DFT results

Crystal & Symmetry & Case & Functional & Remark & W$_{sep}$(with Cd) − W$_{sep}$(pure) per Cd atom for rigid cleavage [eV] & Ideal cleavage strength (rigid separation, estimated at the opening where the r2SCAN stress peaks) [GPa] & Relative change in peak traction compared with the pure crystal, estimated at the r2SCAN peak opening [%] \\
\hline
Mo & Im-3m, No. 229 & (100) cleavage with Cd replacing Mo atoms at the fracture plane, 2.52 Cd atoms/nm² (1 per 4 primitive surface cells), charge-neutral supercell, cleaved between atomic layers 1.58 Å apart & r²SCAN+rVV10 on r²SCAN geometries & not checked against measurements; r2SCAN probably overstates the clean faces' magnetism & -3.02 & 38.5 & -13.6 \\